DFT results

BaGaN (C2/m), neutral N vacancy, N-rich
functional: r²SCAN
defect formation enthalpy ΔHf: 1.30 eV

tetragonal thallium indium telluride (No. 140), neutral In vacancy (VIn), in the indium-rich limit
functional: r2SCAN+rVV10
defect formation enthalpy ΔHf: 2.76 eV